We ran DFT (r2SCAN) on AgNb3O8 in Ibam and found that its electronic dielectric permittivity ε$_{el}$ (r2SCAN meta-GGA) is 6.49.

We ran DFT (r2SCAN) on Ba$_3$Al$_3$N$_5$ in P$\bar{1}$, No. 2 and found that its electronic dielectric permittivity ε$_{el}$ (r2SCAN meta-GGA) is 5.68.